Calculated properties

compound; symmetry; system; functional; remark; result
Ag2GaBS4; I-4, No. 82; Ga monovacancy (VGa); HSE06; -; "transition level above valence band (+1/-1) 0.94 eV; transition level below conduction band (+1/-1) 1.87 eV; transition level above valence band (-1/-2) 1.26 eV; transition level below conduction band (-1/-2) 1.56 eV; transition level above valence band (-2/-3) 1.54 eV; transition level below conduction band (-2/-3) 1.28 eV"
Sr2TeF2; I4/mmm, No. 139; substitutional Eu impurity at the Sr site (EuSr), at the chemical potential limit most favorable to the defect; r²SCAN with HSE06 band edges; -; formation energy with Fermi level in mid gap 0.11 eV
Cd4TeSeS2; I-42m, No. 121; Se monovacancy (VSe); DD-RSH-CAM; further charges may be stable; "transition level above valence band (+2/0) 1.28 eV; transition level below conduction band (+2/0) 0.75 eV"
zinc-blende GaAs; F-43m; Se on As's site next to a vacancy of Ga; HSE06; shallow levels aren't counted; "highest stable charge 0 e; lowest stable charge -2 e"
(001)-oriented GdOBr surface; P4/nmm, No. 129; top layer Br, then Gd, from the bulk band edges; HSE06; -; electron affinity 2.3 eV
B2 CoAl; Pm-3m; (111) surface, ending in Al over Co; r2SCAN; -; work function 4.7 eV
Ga3AlO6; P-1; O vacancy, site 2i at 0.23 0.33 0.39; r²SCAN with HSE06 band edges; further charges may be stable; "zero phonon line (hole capture at charge 0) 2.57 eV; relaxation energy (hole capture at charge 0) 1.38 eV; mean phonon energy (hole capture at charge 0) 46 meV; lower bound on the Huang Rhys factor (hole capture at charge 0) 30.4; classical barrier to nonradiative capture (hole capture at charge 0) 0.25 eV; emission peak if radiative (hole capture at charge 0) 1.18 eV"
Y2(CO3)3; I213; interstitial H; HSE06; -; "transition level above valence band (+1/-1) 4.17 eV; transition level below conduction band (+1/-1) 3.56 eV"
hcp Re; P63/mmc, No. 194; isolated Al impurity; r2SCAN; it replaces Re; "heat of solution from its element -0.17 eV; heat of solution at saturation 0.75 eV; change of volume -0.1 Å³ per solute atom; strongest binding with a neighbouring vacancy 0.18 eV"
orthorhombic Sr2Si; Pnma; Na on Sr's site, site 4c at 0.15 0.25 0.58; HSE06; -; "transition level above valence band (0/-1) 0.01 eV; transition level below conduction band (0/-1) 0.81 eV"
ordered Cd0.25Zn0.75O; Pmn21, No. 31; Zn monovacancy (VZn), 4b position, fractional coordinates 0.25, 0.34, 0.5; r²SCAN with HSE06 band edges; -; "zero phonon line (electron capture at charge -1) 0.78 eV; relaxation energy (electron capture at charge -1) 0.53 eV; mean phonon energy (electron capture at charge -1) 46 meV; lower bound on the Huang Rhys factor (electron capture at charge -1) 11.5; classical barrier to nonradiative capture (electron capture at charge -1) 0.03 eV"
Na5Pr4Si4O16F; I-4, No. 82; Na monovacancy (VNa), crystallographic site 2a located at 0, 0, 0; r²SCAN with HSE06 band edges; further charges may be stable; "zero phonon line (electron capture at charge 0) 4.95 eV; relaxation energy (electron capture at charge 0) 1.36 eV; mean phonon energy (electron capture at charge 0) 62 meV; lower bound on the Huang Rhys factor (electron capture at charge 0) 21.8; classical barrier to nonradiative capture (electron capture at charge 0) 2.38 eV; emission peak if radiative (electron capture at charge 0) 3.60 eV"